Within WC, TiRhCu4 [F-43m] is found to have an average DOS within approximately ±0.4 eV of the Fermi level of 0.643 states/eV per atom.
The (0 1 0) face of CuHgInTe3 [Cm] (6.7 Å thick layer) was studied in HISS, where its theoretical minimum direct band gap equals 1.672 eV.
Within PBEsol+DMFT, La3Co2Ni4 [C2/m] is found to have a max. long-lived d moment (PM state) of 0.447 Bohr magnetons and a largest instantaneous d-electron local moment of 1.504 Bohr magnetons.
Within r2SCAN, Si substituting for C (4-fold site) in Al6C3N2 [R-3m] (1 in 12) is found to have a substitution energy of 5.07 eV.
Within r2SCAN, a thin (11-20)-oriented layer of Zr2WVC4 (approximately 8 Å thick, with Nb on the outermost Zr sites) is found to have a theoretical VBM–CBM gap of 0.00 eV.
Within HSEsol, the (10-10) face of HfMoSi [P-62m] (6.1 Å thick layer) (remark: doubtful: it includes the strain energy of another functional's geometry) is found to have an E_surf of 2.74 J m⁻².
The (110) surface of Ti2Nb2CN3 [P4/mmm] (8.6 Å film) was studied in r2SCAN, where its average DOS within approximately ±0.2 eV of the Fermi level equals 0.426 states/eV per atom.
Within r2SCAN, Fe13In3 [Amm2] is found to have a cell volume per atom of 13.5 Å^3/atom.
Measurements on undoped ZnSnP2 (I-42d) find a band gap of 1.66 eV (298 K, direct). Mg replacing Zn (Mg(Zn)) in chalcopyrite zinc tin phosphide (1 out of 8) was studied in DD-r2SCANH, where its theoretical largest energy gap near the Fermi level equals 1.668 eV and its theoretical gap between the highest occupied and lowest unoccupied levels equals 1.668 eV.
Within TM, a neutral S vacancy defect (v(S)) (site 6 of 7) in Be3CdZn3S7 [R3m] (42-site supercell, all Δμ = 0 relative to the elemental phases) (remark: doubtful: it includes the strain energy of another functional's geometry) is found to have a defect formation enthalpy ΔHf of 1.28 eV.
Within r2SCAN, the (1 1 0) face of Sr4CaZn [P4/mmm] (11.1 Å thick layer) is found to have an E_surf of 0.43 J m⁻².
The (0 0 1) face of cattierite (cobalt disulfide) (8.1 Å thick layer) was studied in PBEsol, where its average DOS within approximately ±0.2 eV of the Fermi level equals 0.494 states/eV per atom and its largest atomic spin magnetic moment equals 0.000 Bohr magnetons.
The (1 0 0) face of Ba2TbNbO6 [I4/m] (11.9 Å thick layer) was studied in HSE06 (remark: doubtful: it includes the strain energy of another functional's geometry), where its E_surf equals 1.00 J m⁻².
Cu replacing Sn (Cu(Sn)) in 1T-tin diselenide [P-3m1] (1 out of 9) was studied in LDA, where its theoretical gap between the highest occupied and lowest unoccupied levels equals 0.000 eV.
Within PBEsol, the (11-20) face of Ti4CrAlC2 [P-6m2] (7.5 Å thick layer) is found to have an average nearest-neighbor distance ⟨dNN⟩ of 2.130 Å, a separation of the film's two opposite outermost atomic planes of 5.966 Å and a minimum nearest-neighbour distance of 1.984 Å.
Within r2SCAN+rVV10, Se replacing O (Se(O)) (5-fold site) in orthorhombic YVO3 (1 out of 24) is found to have a total spin magnetic moment of the cell of 16 Bohr magnetons and a largest atomic spin magnetic moment of 1.632 Bohr magnetons.
Within BEEF-vdW, In6GaSnP6 [P1] (pair in the close arrangement) (remark: doubtful: it includes the strain energy of another functional's geometry) is found to have an E_int of the pair (< 0 for attraction) of -0.944 eV.
A neutral Be vacancy defect (v(Be)) (site 2 of 2) in C14 Be2W [P6_3/mmc] (36-site supercell, μ_W at the W-rich limit) was studied in PET-OMat-S (machine-learned potential), where its defect formation enthalpy ΔHf equals 2.02 eV.
A free-standing 2D crystal of Sb2SSeI2 [Pm] (2-layer slab) was studied in HSE06+D3(BJ) (remark: doubtful), where its electron affinity (EA) equals 4.40 eV.
Within SevenNet-0 (machine-learned potential), the (10-10) surface of Zr3PtNi2Zn3 [P-62m] (6.0 Å film) is found to have an E_surf of 1.75 J m⁻².
Within PET-OMat-S (machine-learned potential), a neutral Cr vacancy defect (v(Cr)) in TaMo2CrN2 [P4mm] (24-site supercell, all Δμ = 0 relative to the elemental phases) is found to have a defect formation enthalpy ΔHf of 0.56 eV.
A thin (110)-oriented layer of MnPtCuAl (thickness t ≈ 11 Å) was studied in vdW-DF-cx, where its average DOS within approximately ±0.2 eV of the Fermi level equals 0.450 states/eV per atom, its DOS spin polarization near EF equals -11.40 % and its largest atomic spin magnetic moment equals 3.926 Bohr magnetons.
K3HfTa2O9 [P-3m1] was studied in HSE06, where its average DOS within approximately ±0.4 eV of the Fermi level equals 0.346 states/eV per atom.
P substituting for O (site 1 of 9) in US2O9 [P-1] (1 in 18) was studied in N12 (remark: doubtful: it includes the strain energy of another functional's geometry), where its substitution energy equals 5.24 eV.